Computed values

r²SCAN+U gives NiCs3SiO5 (P1) a formation energy of -2.0 eV/atom.
r2SCAN predicts that Ga3Ir5Mg4 (I-4m2) has a formation energy of -0.5 eV/atom.
PBE predicts that Cs3Rb2Au5 (C2/m) has a formation energy of -0.2 eV/atom.
PBE predicts that praseodymium dodecaboride (Fm-3m) has a formation energy of -0.2 eV/atom.
r²SCAN+U predicts that CrNiSr2O5 (Ima2) has a formation energy of -2.3 eV/atom.
r²SCAN+rVV10 gives technetium(IV) bromide (P2/c) a formation energy of -0.6 eV/atom.
r2SCAN gives GdHg2 (P6/mmm) a formation energy of -0.5 eV/atom.
PBE gives manganese monoselenide (Pm-3m) a formation energy of 0.0 eV/atom. When MnSe (Fm-3m) is measured, the formation enthalpy is -37 kcal/mol (298 K).
r2SCAN predicts that PdMn2 (Pnma) has a formation energy of -0.3 eV/atom.
r2SCAN gives Fe2KAsO5 (R3) a formation energy of -1.6 eV/atom.
r2SCAN predicts that Zn4KSbAs2 (P4/mmm) has a formation energy of -0.3 eV/atom.
PBE predicts that ZrBr (P21/m) has a formation energy of -0.9 eV/atom.